DFT results

Task: estimate the DFT-HSE06 result for orthorhombic Al₂Cu₂AgRh₃ (Pmmm) (+1.6% uniaxial strain along [010]).
Answer: density of electronic states g(E) within roughly 0.2 eV on either side of the Fermi level 0.212 states/eV per atom, elastic strain energy 2.428 meV/atom and uniaxial tensile stress (negative in compression) 3.507 GPa

Task: estimate the r2SCAN+D3(BJ)-ATM+SOC result for NbGe2 (I4/mmm).
Answer: density of electronic states g(E) within roughly 0.2 eV on either side of the Fermi level 0.289 states/eV per atom and average Fermi velocity 7.381 10⁵ m/s

Task: estimate the MS-B86bl result for Sc4RuCo (I422).
Answer: density of electronic states g(E) within roughly 0.2 eV on either side of the Fermi level 0.965 states/eV per atom

Task: estimate the DFT-r2SCAN result for orthorhombic Al₃TiTa₄ (Fmmm) (on the lattice of Zr4TiAl3).
Answer: density of electronic states g(E) within roughly 0.2 eV on either side of the Fermi level 1.026 states/eV per atom

Q: What does DFT-r2SCAN give for tetragonal RhUSi₅ (P4/mmm)?
A: The density of electronic states g(E) within roughly 0.2 eV on either side of the Fermi level is 0.657 states/eV per atom, the c11 is 258.4 GPa, the c12 is 65.63 GPa, the c13 is 95.31 GPa, the c33 is 244.3 GPa and the c44 is -28.59 GPa.

Q: What does r2SCAN+rVV10 give for orthorhombic PdNi₅Si₃ (Amm2)?
A: The density of electronic states g(E) within roughly 0.2 eV on either side of the Fermi level is 0.280 states/eV per atom.

Task: estimate the PBEsol+SOC result for rhombohedral NdKO₂ (R3̄m).
Answer: density of electronic states g(E) within roughly 0.2 eV on either side of the Fermi level 1.151 states/eV per atom, maximum spin magnetic moment on a single atom 2.802 Bohr magnetons and highest atom-resolved orbital moment mL in absolute value 1.627 Bohr magnetons

Q: What does DFT-HSE06 give for tetragonal Pt₂YGe₂ (P4/nmm)?
A: The density of electronic states g(E) within roughly 0.2 eV on either side of the Fermi level is 0.392 states/eV per atom.

Q: What does DFT-HSE06 give for cubic SnY₃N (Pm3̄m) (remark: doubtful)?
A: The density of electronic states g(E) within roughly 0.2 eV on either side of the Fermi level is 0.413 states/eV per atom.

Task: estimate the DFT-PBEsol result for Ni3Cu2Ga (Cmmm) (+1% uniaxial strain along [001]).
Answer: density of electronic states g(E) within roughly 0.2 eV on either side of the Fermi level 0.574 states/eV per atom, elastic strain energy 0.285 meV/atom and uniaxial tensile stress (negative in compression) 0.687 GPa

Q: What does rSCAN give for A15 PtCr₃ (+0.75% biaxial strain in the (111) plane)?
A: The density of electronic states g(E) within roughly 0.2 eV on either side of the Fermi level is 1.427 states/eV per atom.

Q: What does revTPSS give for NbV2Ge6 (C222)?
A: The density of electronic states g(E) within roughly 0.2 eV on either side of the Fermi level is 0.551 states/eV per atom.